DFT results

Crystal; Space group; System; Functional; Remark; Result
Al3Sc; Pm-3m; (210) surface, outer planes as cut: AlSc/Al2/AlSc/Al2 at depths of 0.0/0.9/1.8/2.7 Å; r2SCAN+rVV10//rev-vdW-DF2; not checked against measurements; γ_surf (at mid-range chemical potentials) 1.95 J m-2
gas-phase dissociation TeH(tBu) → Te(tBu) + H; -; -; PBE0-D3(BJ)//ωB97X-D3(BJ); not checked against measurements; dissociation energy at 0 K 2.66 eV
SiH2OC(CF3)(CHC(CF3)(O))* → hfac* + SiH2* on Rh(211); -; hfac: hexafluoroacetylacetonate; harmonic transition-state theory on RPBE//rev-vdW-DF2; further bonds break past the saddle; "log10(kf/s⁻¹) at 200 °C 11.9; log10(kf/s⁻¹) at 300 °C 12.0; log10(kf/s⁻¹) at 400 °C 12.1; log10 of the reverse rate constant in s⁻¹ at 300 °C, per site at unit coverages 6.5"
gas-phase electron-impact dissociative ionization PHCl2 + e⁻ → Cl⁺ + PHCl + 2e⁻; -; -; r2SCAN-D4//ωB97X-D3(BJ); not checked against measurements; thermochemical onset at 0 K 16.31 eV
germanium-doped ZrO2, monoclinic P21/c polymorph, 6.25% cation-site doping; -; lattice-matched to the polar phase's (111) plane under -2% biaxial strain, own minimum-energy orientation, cation disorder from a single Zr30Ge2O64 SQS; HSE06 on r2SCAN+rVV10 geometries; "not checked against measurements; the monoclinic phase is strongly distorted"; total energy difference with respect to the Pca2_1 ferroelectric film -44.4 meV per formula unit
amorphous phase of HfO2; -; one Ar atom, lowest-energy interstitial site of one cell, centre 1.68 Å from the nearest pristine host atom, shortest contact with the host Ar···O 2.62 Å, static configuration; r2SCAN+rVV10; "a learned potential made the glass; bonds of the glass change"; "highest harmonic normal-mode frequency of the gas species with the glass network fixed 230 cm-1; guest harm. vib. freq. (2nd highest, glass fixed) 180 cm-1; harmonic vibrational frequency of the guest's 3rd highest mode with the glass atoms frozen 170 cm-1"
He + Cd system (two neutral atoms in free space); -; in the lowest electronic state located; scalar-relativistic r2SCAN; -; "energy of the next electron configuration found above the lowest at 0.7 Å separation 0.19 eV; energy of the next electron configuration found above the lowest at 0.8 Å separation 0.41 eV; energy of the next electron configuration found above the lowest at 0.9 Å separation 0.70 eV"
rutile TiO2 supercell (16 formula units) containing 1 oxygen vacancy and 2 Al substituting for Ti; -; most stable configuration found, (101)-oriented film at 50% of the strain needed to lattice-match IrO2, P1 symmetry, axes of the ideal rutile cell; PBEsol; "the same calculation in PBEsol on the r2SCAN+rVV10 structure missed its lab check; the rutile cell can't hold a distortion that may lower it; functionals give different space groups; for one orientation of the dopants"; "optical dielectric constant along the a axis 6.25; ion-clamped dielectric constant along b 6.15; ε∞ along c 7.59"
Ge; -; iron interstitial defect, defect charge +1, spin moment 3 μB, concentration 1·10²⁰ cm⁻³, neglecting scattering by free electrons and holes; r2SCAN + T-matrix and Boltzmann transport; "this method missed its lab check on dopants that give free carriers; leaves out scattering by the defect's spin or reorientation; rough, as its electronic state depends on the k-points; rough, as an atom is too loosely held to be harmonic"; κ_lat at 300 K with defect-induced IFC changes alone (defect mass set to zero) 35.1 W/mK
monoclinic Ga2O3; -; nitrogen interstitial defect, μ_tot(q = 0) = 1 μB, μ_tot(q = -1) = 0 μB, q = -1 in a metastable atomic configuration; HISS; -; "mass-weighted lattice relaxation ΔQ between the 0 and -1 charge states 3.25 amu^½ Å; max. atomic displacement, 0/-1 0.40 Å"
amorphous SiO2 with 4.1 F per nm²; -; Mo(CO)6 adsorbed, 1.45 nm² cell; transition-state theory on HSE06-D3(BJ)//r2SCAN+rVV10; "not checked against measurements; one patch of a glass that a learned potential made; the slab has a lower form"; "activation energy of non-dissociative desorption at 250 °C (Arrhenius) 0.63 eV; decadic logarithm of the molecular desorption rate constant in s⁻¹ at 150 °C 9.6; decadic logarithm of the molecular desorption rate constant in s⁻¹ at 250 °C 11.1; decadic logarithm of the molecular desorption rate constant in s⁻¹ at 350 °C 12.1; decadic logarithm of the molecular desorption rate constant in s⁻¹ at 450 °C 12.7"
Al-for-Ru substitution at the CSL interface of RuAl(110) and TiN(111) (Ti-terminated); -; TiN strained 1.7% and -1.2% to fit a 13:21 surface-cell match at 11.3°, antisite density one per 1.64 nm²; RPBE; "the same calculation in r2SCAN missed its lab check; an idealized interface, with no sites tried inside the TiN; the conductor would break within itself first"; Rice–Wang cohesion change ΔW_sep per antisite atom on the TiN fracture surface (negative means embrittling, positive means strengthening) 0.64 eV
Ru; P63/mmc; interstitial S; r2SCAN; -; "point-defect relaxation volume from a 216-site supercell calculation 18.9 Å³; shortest defect–Ru distance 2.13 Å; Q_Bader(S), defect atom -0.53 e"
reaction 2 Co(CH2CHCH2)(CO)3(g) + SiHCl3(g) → Co2Si(s) + C2H4(g) + 2 C2H2(g) + 6 CO(g) + 3 HCl(g); -; -; ωB97M(2) with measured sublimation enthalpies and rev-vdW-DF2's formation energy of the solid; the same calculation in ωB97M-V missed its lab check; reaction enthalpy at 298 K 12.56 eV
gas-phase reaction WF6 + cyclo[OSiH2OSiH2OSiH2] → W(OSiH2OSiH2OSiH2F)F5; -; "second reactant: a molecular model of a siloxane ring of three Si; surface modeled: silica"; transition-state theory with Eckart tunneling on PW6B95-D3(BJ)//ωB97X-D3(BJ); "not checked against measurements; part of the path wasn't followed, so the barrier may be higher"; "decadic logarithm of the reaction rate constant in cm³ per molecule per second at 100 °C in the high-pressure limit -24.2; decadic logarithm of the reaction rate constant in cm³ per molecule per second at 200 °C in the high-pressure limit -22.1; decadic logarithm of the reaction rate constant in cm³ per molecule per second at 300 °C in the high-pressure limit -20.8; decadic logarithm of the reaction rate constant in cm³ per molecule per second at 400 °C in the high-pressure limit -19.8"
amorphous In-Ga oxide (In:Ga = 1:1); -; 36 Ga atoms, defect-free, quenched sample 3; HSE06 on r2SCAN geometries; "such values missed their lab check; a learned potential made the glass"; "absolute gallium-71 quadrupolar coupling C_Q averaged over all gallium atoms 16.2 MHz; mean abs(C_Q) of ⁷¹Ga (23 sites, Ga–O CN = 4) 15.5 MHz; mean abs(C_Q) of ⁷¹Ga (11 sites, Ga–O CN = 5) 16.4 MHz"
the gas-phase oxidative addition Pt(CH3)2 + N2H4 → Pt(CH3)2(NH2)2; -; -; transition-state theory with Eckart tunneling on PW6B95-D3(BJ)//ωB97X-D3(BJ); "the same calculation in ωB97M-V missed its lab check on rates; spin-contaminated; may be far slower at low pressure"; "decadic logarithm of the reaction rate constant in cm³ per molecule per second at 100 °C in the high-pressure limit -23.1; decadic logarithm of the reaction rate constant in cm³ per molecule per second at 200 °C in the high-pressure limit -21.2; decadic logarithm of the reaction rate constant in cm³ per molecule per second at 300 °C in the high-pressure limit -20.0; decadic logarithm of the reaction rate constant in cm³ per molecule per second at 400 °C in the high-pressure limit -19.0"
monoclinic ZrO2; -; complex formed by a germanium-on-zirconium substitution and a fluorine interstitial defect, most stable geometry for each charge state; DD-r2SCAN; not checked against measurements; "ΔV_rel (q = -3, EF = EV) 18.5 Å³; relaxation volume ΔV_rel of the -3 charge state, Fermi energy at the conduction band edge 17.6 Å³; sensitivity of the defect formation energy to biaxial tensile strain in the (001) plane, charge state -3, electron chemical potential at the VBM -170 meV/%; slope of defect formation energy vs. tensile strain, uniaxial stress along [100], charge -3, Fermi level at the valence band edge -183 meV/%"
the gas-phase ion-pair formation e⁻ + AlH(tBu) → AlH⁻ + tBu⁺ + e⁻; -; -; CCSD(T)//ωB97X-D3(BJ); not checked against measurements; thermochemical onset at 0 K 8.01 eV
B2H6 adsorbate on a hydroxylated α-Al2O3(0001) surface with a bridging OH coverage of 15.3 per nm²; -; not dissociated, surface concentration 0.73E14 cm-2; RPBE-D3//r2SCAN+rVV10; not checked against measurements; E_ads (negative for stable adsorption) -0.44 eV
Ir 6-mer on Si(111) with a complete CH3 termination of one CH3 on every top Si atom; -; most favorable adsorption geometry found, cluster unreacted with the surface; PBEsol; "the same calculation in r2SCAN+rVV10 missed its lab check; may include a change of the surface itself; an atom lies within the surface; includes the cost of raising sunken adatoms to the surface; a larger cell may hold a lower, longer shape; rests on an intact structure that is metastable against reacting with the surface; a cluster changed between flat and heaped in this method; the flat form isn't level"; "Eb/n relative to isolated adatoms (positive = attractive) 0.09 eV; reaction energy for cluster(N) → cluster(N−1) + isolated adatom, all adsorbed 1.23 eV"
the gas-phase dissociation SnMe2Br2⁻ → SnMeBr2⁻ + CH3; -; -; ωB97M-V//ωB97X-D3(BJ); not checked against measurements; dissociation energy at 0 K 1.01 eV
sandwich of non-crystalline SiO2 between molybdenum (110) slabs enriched in oxygen by 1.8 atoms per nm²; -; model's only Si atom bonded to three Mo and two O in the amorphous SiO2 in a stack; PBEsol on r2SCAN geometries; "atoms' shifts narrowly missed their lab check; one small model of the interface; the stack has a lower, rebuilt form; the shift's zero is unsure by a few tenths of an eV; the frozen core made Si's shifts 12% too large in test molecules"; initial-state Si 2p binding-energy shift (relative to the mean line 3 to 5.5 Å from the metal in the amorphous SiO2) -0.50 eV
beta-Si3N4; -; tantalum interstitial defect, most stable geometry for each charge state; HSE06; "the supercell may bias an open shell's anisotropy; not checked against measurements"; "CTL (+2/+1) referenced to the valence band edge, cell volume changed hydrostatically by -1.5% 3.120 eV; CTL (+2/+1) referenced to the valence band edge, cell volume changed hydrostatically by +1.5% 3.125 eV; defect level E(+2/+1) − Ev, (001) biaxial strain of -2% 2.940 eV; defect level E(+2/+1) − Ev, (001) biaxial strain of +2% 3.285 eV; defect level E(+2/+1) − Ev in the most stable orientation, uniaxially stressed along [100] to -1% strain 3.059 eV; defect level E(+2/+1) − Ev in the most stable orientation, uniaxially stressed along [100] to +1% strain 3.094 eV"